We ran HSE06 on K₂ZrTaO₆ (Fm3̄m) and found that its near-Fermi-level density of states (DOS, window half-width ≈ 0.4 eV) is 0.398 states/eV per atom.

When Pt₂Sn (I4/mmm) is calculated with r2SCAN+SOC, the near-Fermi-level density of states (DOS, window half-width ≈ 0.4 eV) is 0.351 states/eV per atom.

When SnPb (I4̄m2) is calculated with HSE06 (remark: doubtful: the k-mesh, or the interpolation on it, may be too coarse), the near-Fermi-level density of states (DOS, window half-width ≈ 0.4 eV) is 0.492 states/eV per atom.

When Ca₃AuIn₃Si₂ (P6̄2m) is calculated with v2-sregTM, the near-Fermi-level density of states (DOS, window half-width ≈ 0.4 eV) is 0.235 states/eV per atom.

When V_Fe⁰ in ZrFeGa₅ (P4/mmm) (28-atom supercell) is calculated with r2SCAN+rVV10, the near-Fermi-level density of states (DOS, window half-width ≈ 0.4 eV) is 0.374 states/eV per atom.

We ran r2SCAN on V_Ca⁰ (14-fold site) in Ca₂PdAu₃In₂ (P3m1) (32-atom supercell) and found that its near-Fermi-level density of states (DOS, window half-width ≈ 0.4 eV) is 0.419 states/eV per atom.

When Re substituting for Pt in A15 Cr3Pt (Pm-3n) (12.5% Re) is calculated with HSE06, the near-Fermi-level density of states (DOS, window half-width ≈ 0.4 eV) is 0.880 states/eV per atom.

We ran HSE06 on Cl_Se (next to 1 Nb and 2 Ti) in a sheet of Nb₂TiSe₆ (on 1 of 18 sublattice sites) and found that its near-Fermi-level density of states (DOS, window half-width ≈ 0.4 eV) is 0.232 states/eV per atom.

When Ta_W⁰ in TaW₂MoSi₈ (C2/m) (36-atom supercell) is calculated with r2SCAN+SOC, the near-Fermi-level density of states (DOS, window half-width ≈ 0.4 eV) is 0.208 states/eV per atom.

When Zr₂Ta₃Ge₄ (P2₁/c) is calculated with r2SCAN, the near-Fermi-level density of states (DOS, window half-width ≈ 0.4 eV) is 0.348 states/eV per atom.

When Ti_Zn⁰ in Ti₄Zn (I4/mmm) (25-atom supercell) is calculated with MS-PBEl, the near-Fermi-level density of states (DOS, window half-width ≈ 0.4 eV) is 1.287 states/eV per atom.

When V_Fe⁰ in ZrFeNiSi₂ (I4̄m2) (25-atom supercell) is calculated with PBEsol+SOC, the near-Fermi-level density of states (DOS, window half-width ≈ 0.4 eV) is 0.595 states/eV per atom.

When Sr2CaAl9 (R-3m) is calculated with MS-B86bl, the near-Fermi-level density of states (DOS, window half-width ≈ 0.4 eV) is 0.392 states/eV per atom.

We ran optB86b-vdW on Pb_Ga in TiNbMoGa (P4mm) (on 1 of 8 sublattice sites) and found that its near-Fermi-level density of states (DOS, window half-width ≈ 0.4 eV) is 0.557 states/eV per atom.

We ran PBEsol on Nb6SnS8 (P-3) and found that its near-Fermi-level density of states (DOS, window half-width ≈ 0.4 eV) is 0.354 states/eV per atom.

We ran HSE12s on MgCo₆GaC₂ (Fm3̄m) and found that its near-Fermi-level density of states (DOS, window half-width ≈ 0.4 eV) is 0.284 states/eV per atom, its electron spin polarization in an energy window around E_F is -29.28 % and its maximum site-projected spin moment is 1.776 Bohr magnetons.